Calculated properties

PBE predicts that Zn2NiMnTe4 [Pmm2, orthorhombic] (remark: doubtful) has a maximum local spin moment of 4.024 μ_B.
PBE predicts that Cu19Ni7Co2 [P4mm, tetragonal] has a maximum local spin moment of 1.690 μ_B.
r2SCAN predicts that NiCu7O8 [R-3m, rhombohedral] has a maximum local spin moment of 1.550 μ_B.
r2SCAN predicts that cubic perovskite KNiF3 [Pm-3m] has a maximum local spin moment of 1.681 μ_B. When it is measured, the ordered moment is 2.2 μB (perovskite, for Ni).
PBE+U predicts that Mn2IrNa3O6 [C2/m, monoclinic] has a maximum local spin moment of 4.430 μ_B.
r²SCAN+D3(BJ) predicts that GaOsSr2O6 [Fm-3m, cubic] (remark: not the ground state) has a maximum local spin moment of 1.353 μ_B.
PBEsol predicts that FeTi2La3O9 [P4/mmm, tetragonal] (remark: doubtful) has a maximum local spin moment of 1.220 μ_B.
PBEsol predicts that a 2D form of NiIBr (+1% biaxial strain in its plane) has a maximum local spin moment of 1.261 μ_B, an E_strained − E_unstrained of 1.419 meV/atom and a mean in-plane stress (σ_xx + σ_yy)/2 (negative in compression) of 0.612 N/m.
HSE06 predicts that WReSe2Te2 [P3m1] has a maximum local spin moment of 0.869 μ_B.
r2SCAN gives Mn2Ca3O7 [Cmcm, orthorhombic] (-3.6% biaxial strain in the (001) plane) a maximum local spin moment of 2.480 μ_B.
PBE+U predicts that GaInCo2O5 [P63/mmc, hexagonal] has a maximum local spin moment of 2.710 μ_B.
optB86b-vdW+U gives NiLiP3O9 [R3, rhombohedral] a maximum local spin moment of 1.808 μ_B.
LDA predicts that Al4Mn [Im-3m, cubic] has a maximum local spin moment of 0.585 μ_B.
r2SCAN predicts that Ni2TiVO6 [R3] has a maximum local spin moment of 1.650 μ_B.
PBE+U predicts that Zn4Co3FeO8 [Cm, monoclinic] has a maximum local spin moment of 3.710 μ_B.
PBE+U predicts that MnNa2O3 [C2/m, monoclinic] has a maximum local spin moment of 3.240 μ_B.
r2SCAN gives RbFeNb2O7 [Pmc21] a maximum local spin moment of 4.050 μ_B.
HSE06 predicts that a 2D form of GaFeO2Br2 (on the lattice of FeGaO2Cl2) has a maximum local spin moment of 4.086 μ_B.
r2SCAN gives NaSbV2O6 [P4mm, tetragonal] a maximum local spin moment of 1.020 μ_B.
AM05 predicts that CoYSrO4 [Cmmm, orthorhombic] (Amm2 order with 67% unlike pairs) has a maximum local spin moment of 0.332 μ_B.
r2SCAN gives BaBiNiO4 [Pnma] a maximum local spin moment of 1.860 μ_B.
PBE+U predicts that EuZn2Sn2 [P4/nmm] has a maximum local spin moment of 6.750 μ_B.
PBE+U predicts that SnIrGd4 [F-43m, cubic] has a maximum local spin moment of 7.090 μ_B.
HSE06 gives HfVS4 [C2/m, monoclinic] a maximum local spin moment of 1.042 μ_B.
LDA gives ReWS2Se2 [P-6m2, hexagonal] (at 6 GPa) a maximum local spin moment of 0.000 μ_B.
HSE06 predicts that Sr2TiMnO6 [P4/mmm] (+1.6% biaxial strain in the (001) plane) (remark: not the ground state) has a maximum local spin moment of 2.925 μ_B.
PBE+U predicts that Co3PbYO7 [Cm, monoclinic] has a maximum local spin moment of 2.930 μ_B.
r2SCAN predicts that VAs3O9 [Cc, monoclinic] has a maximum local spin moment of 1.810 μ_B.
PBE predicts that ilmenite-type SnMnO3 (-2.25% biaxial strain in the (0001) plane) has a maximum local spin moment of 4.419 μ_B, an E_strained − E_unstrained of 11.83 meV/atom and a half-trace of the in-plane stress tensor (compression negative) of -6.582 GPa.
WC gives SrCu2B2O6 [I4/mcm] (remark: not the ground state) a maximum local spin moment of 0.011 μ_B.
PBE gives tau-boride Ni20Hf3B6 a maximum local spin moment of 0.000 μ_B.
PBE predicts that MnSO4 [Cmcm, orthorhombic] (spins alternating (001) planes) has a maximum local spin moment of 4.856 μ_B. Measurements on MnSO4 (orthorhombic, Cmcm) find an ordered moment of 4.8 μB (for Mn, 4.2 K).